Relaxed structures from a DFT study of an ordered alloy with Sn on 1 of 8 Si sites in Si (Fd-3m); neutral Si7Sn cell of symmetry P-43m, in shear on (111) along [11-2]

They can include metastable forms, forms that only their symmetry keeps from distorting, and reference structures, such as a clean host or a free molecule. Many lattices were held, and may come from another functional.

The crystal with its guest (Si7Sn), relaxed in r2SCAN with the lattice free:
{"group": "R3m", "cell": {"a": 7.889, "c": 9.663}, "sites": [["Si", "3a", 0, 0, 0.2617], ["Si", "9b", 0, 0.5, 0], ["Si", "9b", 0.0157, 0.5078, 0.2461], ["Sn", "3a", 0, 0, 0.9999]]}
